Calculated properties

Ti3S2Se4 in P-3m1, no. 164, keeping the Ge3S2Se4 lattice | r2SCAN+rVV10 | electronic density of states near the Fermi level (within about 0.2 eV): 0.231 states/eV per atom
vanadium digermanide in I4/mmm, no. 139 | r²SCAN | electronic density of states near the Fermi level (within about 0.2 eV): 0.408 states/eV per atom | average v_F: 5.188 10⁵ m/s
Al2Co2Si in P-3m1, no. 164 | HSE06 | electronic density of states near the Fermi level (within about 0.2 eV): 0.426 states/eV per atom | Voigt–Reuss–Hill shear modulus: 101.7 GPa | aggregate Young's modulus Y (VRH): 256.9 GPa | elastic modulus C11: 311.5 GPa | elastic modulus C12: 147.3 GPa | elastic modulus C13: 96.67 GPa
Cr2LaSi2C in P4/mmm, no. 123, -0.5% [001] uniaxial strain | r2SCAN+rVV10 | electronic density of states near the Fermi level (within about 0.2 eV): 0.556 states/eV per atom | strain-induced change in total energy: 0.297 meV per atom | applied uniaxial stress (σ > 0 for tension): -1.354 GPa
PbSi2CGe2 in P3m1, no. 156 | PBEsol+D3(BJ) | electronic density of states near the Fermi level (within about 0.2 eV): 0.057 states/eV per atom
gold(II) fluoride in Cmce, no. 64 | vdW-DF2 | electronic density of states near the Fermi level (within about 0.2 eV): 0.621 states/eV per atom
V2HfTaN4 in Pmm2, no. 25 | r2SCAN+SOC | electronic density of states near the Fermi level (within about 0.2 eV): 0.531 states/eV per atom
CoNiO2 in R-3m, no. 166, +2.4% equibiaxial strain in (0001) | r²SCAN | electronic density of states near the Fermi level (within about 0.2 eV): 0.207 states/eV per atom | average v_F: 4.052 10⁵ m/s | strain-induced change in total energy: 11.63 meV per atom | mean in-plane stress (negative in compression): 7.931 GPa
CuAuCo in P3m1, no. 156, +3% equibiaxial strain in (11-20) | HSE06 | electronic density of states near the Fermi level (within about 0.2 eV): 0.308 states/eV per atom | spin polarization P close to the Fermi level: -26.35 % | maximum local spin moment: 2.354 μ_B | strain-induced change in total energy: 29.22 meV per atom | mean in-plane stress (negative in compression): 4.109 GPa
MoRbSeO6 in P312, no. 149 | AM05+U | electronic density of states near the Fermi level (within about 0.2 eV): 0.194 states/eV per atom
Zr2WN3 in Immm | HSE06 | electronic density of states near the Fermi level (within about 0.2 eV): 0.287 states/eV per atom
Y2ZrN3 in P-3m1, at 16 GPa | GGA-PBEsol | electronic density of states near the Fermi level (within about 0.2 eV): 0.178 states/eV per atom